DFT results

Task: estimate the r²SCAN result for TiMnLa2O6 (P2_1/c, monoclinic).
Answer: elastic shear modulus 71 GPa and E-modulus 186 GPa